Simulation summary

[r²SCAN+U] triplite-type Co2(PO4)F: net moment = 0.00 μB per atom
[r²SCAN] YSc2Cu3 (P4/mmm): field gradient Vzz (Y) = -4.35 ×10²¹ V/m², field gradient's asymmetry (Y) = 0.00, field gradient Vzz (Sc) = 1.09 ×10²¹ V/m², field gradient's asymmetry (Sc) = 0.00, quadrupole coupling size (Sc) = 5.80 MHz, highest NQR line (Sc) = 1.24 MHz
[r²SCAN] Ti8C3Sb2N3 (P-3m1): volume = 12.2 Å³ per atom
[r²SCAN+rVV10] AlPNCl5 (P-1): distance to the next valence band = 0.01 eV